{"compound": "Rb₂PbCd₂Te₄", "space_group": "No. 12", "method": "r2SCAN+rVV10", "shortest Cd–Te distance [angstrom]": 2.76, "shortest Pb–Te distance [angstrom]": 3.26, "shortest Rb–Te distance [angstrom]": 3.72}
{"compound": "La₃Nb₈O₂₄", "space_group": "No. 12", "method": "DFT-r2SCAN", "cell volume per atom [A^3/atom]": 14}
{"compound": "MgNi₂Al₉", "space_group": "No. 141", "method": "DFT-r2SCAN", "real permittivity ε′ at 633 nm": -19, "dielectric loss factor ε″ at 633 nm wavelength": 35}
{"compound": "C₆H₈N₂O₄", "space_group": "No. 14", "method": "r2SCAN+rVV10", "E_f [eV per atom]": -0.4}
{"compound": "BaBi₂Ga₂O₇", "space_group": "No. 5", "method": "DFT-r2SCAN", "Ga 4s orbital occupancy per atom": 0.5, "normalized first moment of the occupied Ga 4s projected density of states about the VBM [eV]": -5.14, "Ga 4p orbital occupancy per atom": 0.8, "normalized first moment of the occupied Ga 4p projected density of states about the VBM [eV]": -3.01, "O 2p orbital occupancy per atom": 5.0, "normalized first moment of the occupied O 2p projected density of states about the VBM [eV]": -1.87}
{"compound": "TlMnCr₂O₈", "space_group": "No. 12", "method": "r2SCAN+U", "cell volume per atom [A^3/atom]": 16}
{"compound": "Co3Ni8", "space_group": "C2/m", "method": "DFT-r2SCAN", "J_s [T]": 1.14, "spin polarization P at the Fermi energy [%]": -69}
{"compound": "Ti2Ni2Pd", "space_group": "P4/mbm", "method": "DFT-r2SCAN", "mean interband ε″ (800–2500 nm)": 50}
{"compound": "CsFe(HPO₄)F₂", "space_group": "No. 20", "method": "r2SCAN+U shifted to the HSE06 gap", "n(0)": 1.62, "clamped-ion dielectric permittivity ε(∞)": 2.61, "optical constant n at 589 nm": 1.64, "birefringence in the long-wavelength limit": 0.022, "birefringence at a wavelength of 589 nm": 0.027, "ν_d": 34}
{"compound": "TaPtTe₂", "space_group": "No. 14", "method": "r2SCAN+rVV10", "Drude plasma frequency [eV]": 1.75, "Fermi-surface rms average of v_F [×10⁵ m/s]": 2.29, "resistivity–mean free path product (ρλ) [×10⁻¹⁶ Ω m²]": 40.9, "minimum unscreened plasma frequency [eV]": 1.48, "ω_p,max [eV]": 2.03, "best-axis ρλ [×10⁻¹⁶ Ω m²]": 33.3}
{"compound": "Hf₆NbZn₅", "space_group": "No. 71", "method": "DFT-r2SCAN", "shortest Hf–Zn distance [angstrom]": 2.82, "shortest Hf–Nb distance [angstrom]": 2.87}
{"compound": "HoPdSn", "space_group": "No. 62", "method": "DFT-r2SCAN", "Ho 5d orbital occupancy per atom": 2.0, "centroid of the occupied Ho 5d PDOS (E_F = 0) [eV]": -2.41, "Pd 4d orbital occupancy per atom": 9.3, "centroid of the occupied Pd 4d PDOS (E_F = 0) [eV]": -3.41, "Sn 5s orbital occupancy per atom": 1.3, "centroid of the occupied Sn 5s PDOS (E_F = 0) [eV]": -7.88}
{"compound": "YScPdZn", "space_group": "P4mm", "method": "DFT-r2SCAN", "remark": "metallic, and in good metals electrons carry most of the heat", "Pugh's ratio B/G": 2.39, "compressional wave velocity [km s⁻¹]": 4.63, "transverse sound velocity [km s⁻¹]": 2.40, "v_m [km s⁻¹]": 2.69, "Debye temperature θ_D [K]": 294, "minimum lattice thermal conductivity κ_min [W/(m K)]": 0.71}
{"compound": "Sc5NbN6", "space_group": "C2/m", "method": "DFT-r2SCAN", "resistivity × MFP, worst axis [×10⁻¹⁶ Ω m²]": 16.4}
{"compound": "Cs₂Th(AsO₄)₂", "space_group": "No. 141", "method": "DFT-r2SCAN", "bulk modulus K [GPa]": 70}
{"compound": "La₂Pd₃Al₉", "space_group": "No. 15", "method": "DFT-r2SCAN", "⟨q_Bader⟩(La) [e]": 1.15, "⟨q_Bader⟩(Pd) [e]": -2.96, "⟨q_Bader⟩(Al) [e]": 0.73}